{"compound": "Ru(EtCp)2 adsorbed on bare bixbyite Y2O3(111)", "system": "molecular adsorbate, areal density 0.52 nm⁻²", "method": "r2SCAN+rVV10", "shortest bond from adsorbate C to surface Y [Å]": 2.99, "largest change in Ru-C bond length on adsorption [Å]": -0.015, "largest change in C-C bond length on adsorption [Å]": 0.013}